Simulation summary

[GGA-PBE] tetragonal CaMnBi2 (1 0 0) surface in P4/nmm, 4.5 Å slab (remark: not the ground state): work function = 3.6 eV
[GGA-PBEsol] monoclinic ScInN2 (1 0 0) surface in C2/m, 14.5 Å slab: work function = 4.0 eV
[GGA-PBEsol] boron phosphide (BP), (10-10)-oriented film, roughly 8 Å in thickness, outermost B sites occupied by Al: work function = 4.2 eV
[r²SCAN] orthorhombic CoNiSi4 (1 0 0) surface in Pmmn, 7.6 Å slab: work function = 5.1 eV